DFT results

## Ca, (110) film, about 10 Å thick, with Ba for the outermost Ca
PBE results
density of electronic states g(E) within roughly 0.2 eV on either side of the Fermi level: 1.549 states/eV per atom

## SnGe3 [Pmn21]
PBEsol results
remark: doubtful
density of electronic states g(E) within roughly 0.2 eV on either side of the Fermi level: 0.060 states/eV per atom

## BaCa (110) surface [#221], t$_{film}$ = 9.8 Å
WC results
density of electronic states g(E) within roughly 0.2 eV on either side of the Fermi level: 1.206 states/eV per atom

## hcp Ru (0001) surface [#194], t$_{film}$ = 10.7 Å
r²SCAN results
density of electronic states g(E) within roughly 0.2 eV on either side of the Fermi level: 1.106 states/eV per atom

## Pt$_{2}$Si (101) surface [#139], t$_{film}$ = 6.6 Å
PBEsol results
density of electronic states g(E) within roughly 0.2 eV on either side of the Fermi level: 0.221 states/eV per atom

## TiNbC$_{2}$ (110) surface [#123], t$_{film}$ = 6.6 Å
PBE results
density of electronic states g(E) within roughly 0.2 eV on either side of the Fermi level: 0.234 states/eV per atom

## Mo (110) surface [#229], t$_{film}$ = 6.6 Å
optB88-vdW results
density of electronic states g(E) within roughly 0.2 eV on either side of the Fermi level: 0.999 states/eV per atom

## FeB-type HfSi (001) surface, t$_{film}$ = 10.5 Å
SCAN results
density of electronic states g(E) within roughly 0.2 eV on either side of the Fermi level: 0.568 states/eV per atom

## CSi$_{3}$ [#156]
PBE results
density of electronic states g(E) within roughly 0.2 eV on either side of the Fermi level: 0.243 states/eV per atom
average Fermi velocity: 5.575 10⁵ m/s

## face-centered cubic Cu (111) surface, t$_{film}$ = 12.6 Å
LDA results
density of electronic states g(E) within roughly 0.2 eV on either side of the Fermi level: 0.302 states/eV per atom

## Ti$_{2}$CN [#166]
LDA results
density of electronic states g(E) within roughly 0.2 eV on either side of the Fermi level: 0.319 states/eV per atom
average Fermi velocity: 6.165 10⁵ m/s

## PdTa2S3Se3 [Cm], sheet, 2 layers
LDA results
density of electronic states g(E) within roughly 0.2 eV on either side of the Fermi level: 0.150 states/eV per atom

## Au [Fm-3m], (111) surface, 9.4 Å film
PBEsol results
density of electronic states g(E) within roughly 0.2 eV on either side of the Fermi level: 0.311 states/eV per atom

## MoPtNi [Imm2], (100) surface, 6.7 Å film
PBE results
density of electronic states g(E) within roughly 0.2 eV on either side of the Fermi level: 1.103 states/eV per atom

## Cu$_{2}$HfP$_{2}$ (0001) surface [#164], t$_{film}$ = 18.3 Å
r²SCAN results
density of electronic states g(E) within roughly 0.2 eV on either side of the Fermi level: 0.124 states/eV per atom

## Ga$_{2}$Cu [#225]
PW91 results
density of electronic states g(E) within roughly 0.2 eV on either side of the Fermi level: 0.310 states/eV per atom
average Fermi velocity: 12.42 10⁵ m/s